DFT results

DFT (r2SCAN) predicts that AlN [P42/mnm] (at 12 GPa) has a volumetric change of -5.335 %. MACE-MPA-0 (machine-learned potential) predicts that Nb2MoO8 [Cm] has a highest Γ-point phonon frequency of the simulation cell of 839.3 cm^-1. DFT-PBEsol gives Au2AgSn [P4/mmm] a formation energy per atom of -0.10 eV/atom. PBEsol+D3(BJ) predicts that In2AlN3 [P3m1] (at 10 GPa) has a calculated smallest valence-to-conduction band gap at the same k-point of 0.460 eV. MACE-MPA-0 (machine-learned potential) gives Sr2Cu2TiSe5 (strontium copper titanium selenide) [C2/m] a K_0 of 45 GPa. rVV10 predicts that Nb3WS8 (niobium tungsten sulfide) [C2/m] has a formation energy per atom of -1.01 eV/atom. DFT (r2SCAN) predicts that TiW3B4 (titanium tungsten boride) [Pmm2] has a N(E) within ~0.2 eV of E_F of 0.324 states/eV per atom. hybrid DFT (HSE06) gives PtNi4 intermetallic [I4/m] (-4.5% uniaxial strain parallel to [110]) a calculated bandgap energy of 0.00 eV.